r²SCAN gives Nb4GaB2P (P-6m2) a mean ε2 over 800–2500 nm (interband only, no Drude term) of 33. r²SCAN predicts that tetragonal OsCoCsP$_{2}$ (I$\bar{4}$m2) has a mean ε2 over 800–2500 nm (interband only, no Drude term) of 5.9. r²SCAN gives monoclinic Ru$_{2}$Sm$_{3}$Ge$_{4}$ (C2/m) a mean ε2 over 800–2500 nm (interband only, no Drude term) of 32. r²SCAN predicts that Nb12ZnAl3 (Pmmm) has a mean ε2 over 800–2500 nm (interband only, no Drude term) of 50. r²SCAN gives tetragonal CuPd$_{7}$As$_{2}$ (I4/mmm) a mean ε2 over 800–2500 nm (interband only, no Drude term) of 34. r²SCAN gives tetragonal InCrSc$_{2}$C (P4/mmm) a mean ε2 over 800–2500 nm (interband only, no Drude term) of 15. r²SCAN predicts that HfRh7As2 (I4/mmm) has a mean ε2 over 800–2500 nm (interband only, no Drude term) of 42. r2SCAN+rVV10 gives monoclinic Ag$_{3}$CeBr$_{2}$Cl$_{6}$ (C2/m) a mean ε2 over 800–2500 nm (interband only, no Drude term) of 4.1. r²SCAN predicts that orthorhombic Cu$_{5}$Pd$_{4}$ (Immm) has a mean ε2 over 800–2500 nm (interband only, no Drude term) of 31. r²SCAN gives monoclinic Ag$_{5}$PSe$_{6}$ (C2/m) a mean ε2 over 800–2500 nm (interband only, no Drude term) of 32. r²SCAN predicts that tetragonal AlGa$_{2}$Nb (I4/mmm) has a mean ε2 over 800–2500 nm (interband only, no Drude term) of 12. r²SCAN gives orthorhombic Sn$_{2}$Pd$_{5}$Rh (Pbam) a mean ε2 over 800–2500 nm (interband only, no Drude term) of 43.